DFT results

| Formula | Symmetry | Method | Volume per atom [Å³ per atom] |
|---|---|---|---|
| Ba2EuZn2 | I4/mmm | r²SCAN | 35.9 |
| La2NSb | Cmcm | r²SCAN | 28.0 |